Zn4SeS2Te in I-4 / PBEsol+D3(BJ)+U (remark: doubtful: it includes the strain energy of another functional's geometry) / E_mix (ref. Zn4Se3Te and Zn4S3Te, both I-42m) -2.374 meV per atom